DFT results

rhombohedral GeSb<sub>2</sub>S<sub>4</sub> [R3m, #160], neutral O<sub>i</sub> center, vs. pure elements, 28 atoms/cell | r²SCAN (remark: doubtful: it includes the strain energy of another functional's geometry) | ΔE<sub>f</sub> -1.4 eV
rhombohedral Ge<sub>7</sub>Si [R3m, #160], neutral v<sub>Ge</sub> center (site 3 of 7), in the germanium-rich limit, using a cell of 32 atoms | PBEsol (remark: doubtful) | ΔE<sub>f</sub> 2.1 eV
trigonal YScN<sub>2</sub> [P3m1, #156], neutral N<sub>i</sub> center, vs. pure elements, 36 atoms/cell | PBEsol | ΔE<sub>f</sub> 2.4 eV
hexagonal ZrWN<sub>2</sub> [P-6m2, #187], neutral v<sub>N</sub> center (next to 3 W and 2 Zr), vs. pure elements, 32 atoms/cell | PBE (remark: doubtful: it includes the strain energy of another functional's geometry) | ΔE<sub>f</sub> 1.4 eV
rhombohedral In<sub>5</sub>AlN<sub>6</sub> [R3, #146], neutral v<sub>In</sub> center (site 1 of 3), vs. pure elements, 24 atoms/cell | SevenNet-0 (machine-learned potential) | ΔE<sub>f</sub> 5.6 eV
orthorhombic ScNbB<sub>2</sub> [Pmn2<sub>1</sub>, #31], neutral v<sub>Nb</sub> center, vs. pure elements, 32 atoms/cell | PBEsol (remark: doubtful: it includes the strain energy of another functional's geometry) | ΔE<sub>f</sub> 4.7 eV
B20 CoSi [P213], neutral Si-on-Co antisite, 32-atom cell, Si-rich | PET-MAD-S 1.6 (machine-learned potential) | ΔE<sub>f</sub> 2.7 eV
rhombohedral Cd<sub>5</sub>Zn<sub>2</sub>SSe<sub>6</sub> [R3m, #160], neutral Cd<sub>Zn</sub> center (site 2 of 2), vs. pure elements, 42 atoms/cell | r2SCAN+D3(BJ)-ATM (remark: doubtful: it includes the strain energy of another functional's geometry) | ΔE<sub>f</sub> 0.0 eV
WMoN2 [P3m1], neutral Mo vacancy, 36-atom cell, from the pure elements | WC (remark: doubtful: it includes the strain energy of another functional's geometry) | ΔE<sub>f</sub> 2.0 eV
triclinic Ge<sub>7</sub>Si<sub>5</sub> [P1, #1], neutral v<sub>Ge</sub> center (site 7 of 7), in the silicon-rich limit, using a cell of 24 atoms | PBE | ΔE<sub>f</sub> 2.4 eV
4H-Ge [P63/mmc], neutral H interstitial, 32-atom cell, from the pure elements | PBEsol (remark: doubtful: it includes the strain energy of another functional's geometry) | ΔE<sub>f</sub> 1.1 eV
trigonal HfZrN<sub>2</sub> [P-3m1, #164], neutral v<sub>N</sub> center (next to 3 Hf and 3 Zr), vs. pure elements, 32 atoms/cell | vdW-DF-C09 (remark: doubtful: it includes the strain energy of another functional's geometry) | ΔE<sub>f</sub> 4.4 eV
tetragonal Sn<sub>3</sub>Si [P-4m2, #115], neutral Si<sub>Sn</sub> center (next to 4 Sn), in the tin-rich limit, using a cell of 32 atoms | PBE+D3(BJ) (remark: doubtful: it includes the strain energy of another functional's geometry) | ΔE<sub>f</sub> -0.1 eV
cubic tellurium (Te) [Pm-3m, #221], neutral O<sub>i</sub> center, vs. pure elements, 32 atoms/cell | PBE | ΔE<sub>f</sub> 0.1 eV
triclinic Al<sub>4</sub>PAsSb<sub>2</sub> [P1, #1], neutral v<sub>Sb</sub> center (site 2 of 2), vs. pure elements, 32 atoms/cell | r²SCAN (remark: doubtful: it includes the strain energy of another functional's geometry) | ΔE<sub>f</sub> 2.9 eV
tetragonal HfZrSi<sub>2</sub>O<sub>8</sub> [I-4, #82], neutral v<sub>Si</sub> center (site 2 of 2), vs. pure elements, 60 atoms/cell | r²SCAN (remark: doubtful: it includes the strain energy of another functional's geometry) | ΔE<sub>f</sub> 14.3 eV
palmierite-type Sr<sub>3</sub>P<sub>2</sub>O<sub>8</sub>, neutral v<sub>P</sub> center, vs. pure elements, 52 atoms/cell | PBEsol | ΔE<sub>f</sub> 13.0 eV
Ga6P5As [P3m1], neutral Ga vacancy (site 6 of 6), 36-atom cell, from the pure elements | PBEsol (remark: doubtful) | ΔE<sub>f</sub> 2.9 eV
tetragonal NiCu<sub>2</sub>Zn [P4/mmm, #123], neutral Cu<sub>Zn</sub> center, (001) biaxial strain ε = -1.6%, 32-atom cell, relative to the pure elements | PBEsol | ΔE<sub>f</sub> 0.5 eV
monoclinic Ga<sub>3</sub>Al<sub>4</sub>As<sub>7</sub> [Cm, #8], neutral v<sub>As</sub> center (site 1 of 7), vs. pure elements, 42 atoms/cell | PBE | ΔE<sub>f</sub> 3.8 eV
trigonal Ge<sub>2</sub>As<sub>2</sub>Te<sub>5</sub> [P-3m1, #164], neutral F<sub>i</sub> center, vs. pure elements, 36 atoms/cell | LDA (remark: doubtful: it includes the strain energy of another functional's geometry) | ΔE<sub>f</sub> -2.0 eV
monoclinic CdZn<sub>2</sub>Te<sub>3</sub> [Cm, #8], neutral Zn<sub>Cd</sub> center (site 1 of 2), vs. pure elements, 36 atoms/cell | MACE-MPA-0 (machine-learned potential) | ΔE<sub>f</sub> -0.1 eV
orthorhombic TaW<sub>2</sub> [Fmmm, #69], neutral Ta<sub>W</sub> center, in the tungsten-rich limit, using a cell of 36 atoms | PBE | ΔE<sub>f</sub> 0.2 eV
monoclinic GaAl<sub>4</sub>As<sub>3</sub>Sb<sub>2</sub> [Cm, #8], neutral Al<sub>i</sub> center, vs. pure elements, 30 atoms/cell | PBEsol | ΔE<sub>f</sub> 2.2 eV
tetragonal Y<sub>2</sub>InCu [P4/mmm, #123], neutral Cu<sub>In</sub> center, vs. pure elements, 32 atoms/cell | r2SCAN+SOC (remark: doubtful: it includes the strain energy of another functional's geometry) | ΔE<sub>f</sub> 0.7 eV
BaSrF4 [R-3m], neutral Sr vacancy, 24-atom cell, from the pure elements | PBE | ΔE<sub>f</sub> 13.4 eV
rhombohedral InAlSb<sub>2</sub> [R3m, #160], neutral Al<sub>In</sub> center, vs. pure elements, 28 atoms/cell | r2SCAN+rVV10 (remark: doubtful: it includes the strain energy of another functional's geometry) | ΔE<sub>f</sub> -0.1 eV
trigonal WMo<sub>3</sub>Se<sub>5</sub>Te<sub>3</sub> [P3m1, #156], neutral H<sub>i</sub> center, vs. pure elements, 36 atoms/cell | vdW-DF-C09 (remark: doubtful: it includes the strain energy of another functional's geometry) | ΔE<sub>f</sub> 0.5 eV
trigonal hafnium dioxide (HfO<sub>2</sub>) [P-3m1, #164], neutral Hf<sub>i</sub> center, in the oxygen-rich limit, using a cell of 27 atoms | r2SCAN+D3(BJ) | ΔE<sub>f</sub> 11.6 eV
tetragonal Hf<sub>3</sub>ZrO<sub>8</sub> [I-42m, #121], neutral H<sub>i</sub> center, vs. pure elements, 24 atoms/cell | PBE | ΔE<sub>f</sub> 2.8 eV
tetragonal MgAg<sub>3</sub> [I4/mmm, #139], neutral Mg<sub>Ag</sub> center (site 1 of 2), in the silver-rich limit, using a cell of 32 atoms | PBE+D3(BJ) (remark: doubtful: it includes the strain energy of another functional's geometry) | ΔE<sub>f</sub> 0.5 eV
monoclinic Ga<sub>2</sub>AlNAs<sub>2</sub> [Pm, #6], neutral Al<sub>i</sub> center, vs. pure elements, 24 atoms/cell | r2SCAN+rVV10 (remark: doubtful: it includes the strain energy of another functional's geometry) | ΔE<sub>f</sub> 1.9 eV